Calculated properties

Formula  Symmetry  Theory  Volume [Å³ per atom]
B2C2N  No. 141  r2SCAN  6
BaVMnH6  Ima2  r2SCAN  11